We ran PBEsol on monoclinic Ag₅CuSn₂ (space group Pm) and found that its density of states within about 0.2 eV of the Fermi energy is 0.271 states/eV per atom.
When rhombohedral O₆Sb₂Sn (space group R3) (uniaxial ε_[11-20] = +1.5%, ε⊥ = 0) is calculated with HSE06@PBE, the theoretical minimum direct energy gap is 3.068 eV.